When SrNiCr₂O₈ (space group R-3) is calculated with r²SCAN+U, the convex hull distance ΔE_hull is 57 meV atom⁻¹ and the ρ is 4.26 g/cm3. When Cr₂MnAl (space group P4mm) is calculated with DFT-r2SCAN, the dNN(Cr–Cr) is 2.55 Å, the nearest-neighbour Cr–Mn distance is 2.59 Å and the nearest-neighbour Mn–Al distance is 2.61 Å.